Computed values

formula	symmetry	system	functional	remark	defect formation energy [eV]
GaAlAs2	P3m1	neutral Al interstitial, -0.8% biaxial (0001) strain, 36-atom supercell, elemental reference states	PBE+D3(BJ)	-	2.12
ZrTaB2	R-3m	neutral Ta interstitial, 28-atom cell, μi = μi(pure element)	PET-OMat-S (machine-learned potential)	-	4.20
GaAl2As3	Cm	neutral As vacancy (site 3 of 6), 36-atom cell, μi = μi(pure element)	DFT-r2SCAN	-	4.17
Ba2ZrHfO6	P4/mmm	neutral Ba vacancy, 30-atom cell, μi = μi(pure element)	MACE-MPA-0 (machine-learned potential)	-	7.84
Ga4As3P	P-43m	neutral As antisite on the P site, 32-atom cell, μi = μi(pure element)	DFT-r2SCAN	doubtful: it includes the strain energy of another functional's geometry	-0.01
AlN	F-43m	neutral H interstitial, 54-atom cell, Al-rich	DFT-r2SCAN	doubtful: it includes the strain energy of another functional's geometry	3.51
Si5C3Ge2	Cm	neutral C vacancy (site 3 of 3), 30-atom cell, μi = μi(pure element)	DFT-PBE	-	-1.31
ZrReSi	P31m	neutral interstitial H atom, 27-atom cell, μi = μi(pure element)	DFT (LDA)	doubtful: it includes the strain energy of another functional's geometry	-0.47
germanium nitride	I-43d	neutral N vacancy, 28-atom host supercell, N-rich regime	DFT-PBE	-	2.22
iron mononitride	I-4m2	neutral interstitial B atom, (001) biaxial strain ε = +2.4%, 32-atom cell, Fe-rich limit	DFT-PBEsol	-	0.11
Hg2ZnTe3	P1	neutral Zn vacancy (site 2 of 2), 24-atom cell, μi = μi(pure element)	r2SCAN+SOC	doubtful: it includes the strain energy of another functional's geometry	1.92
Na3OCl	Pm-3m	neutral O vacancy, 40-atom cell, from the pure elements	DFT-r2SCAN	-	5.45
Ga4SeS3	Imm2	neutral S antisite on the Se site, 32-atom cell, μi = μi(pure element)	PBE+D3(BJ)	-	-0.37
PtInAl	F-43m	neutral Al antisite on the Pt site, 24-atom cell, μi = μi(pure element)	vdW-DF-cx	doubtful: it includes the strain energy of another functional's geometry	1.98
thallium iodide	I4/mmm	neutral Tl interstitial, (001) biaxial strain ε = +1%, 32-atom cell, I-rich limit	DFT-r2SCAN	doubtful: it includes the strain energy of another functional's geometry	3.16
bismuth antimonate	Cmmm	neutral Bi vacancy, 24-atom cell, μi = μi(pure element)	DFT-r2SCAN	doubtful	5.53
Sn3Si2	R-3m	neutral Sn vacancy (site 3 of 3), 30-atom host supercell, Sn-rich regime	SevenNet-0 (machine-learned potential)	-	0.66
K4IrO4	I4/m	neutral O vacancy, 36-atom cell, μi = μi(pure element)	r2SCAN+D3(BJ)	doubtful: it includes the strain energy of another functional's geometry	4.16
Cu2ZnGeTe4	I-4	neutral interstitial Ar atom, +0.8% biaxial (001) strain, 40-atom supercell, elemental reference states	DFT-PBEsol	doubtful	2.99
Ta2Nb3N5	P-6m2	neutral Nb-on-Ta antisite, 40-atom cell, from the pure elements	SevenNet-0 (machine-learned potential)	-	0.04
Al4PAs2Sb	Pm	neutral As interstitial, 32-atom cell, from the pure elements	PET-OMat-S (machine-learned potential)	-	2.46
HfZr2CN2	P3m1	neutral Zr vacancy (next to 3 C and 3 N), 24-atom cell, from the pure elements	rev-vdW-DF2	doubtful: it includes the strain energy of another functional's geometry	5.30
gallium arsenide	R-3m	neutral Ga vacancy, 28-atom host supercell, As-rich regime	DFT (LDA)	doubtful: it includes the strain energy of another functional's geometry	2.05
ScAlO3	R3c	neutral Sc vacancy, 40-atom cell, from the pure elements	DFT-PBE	-	12.47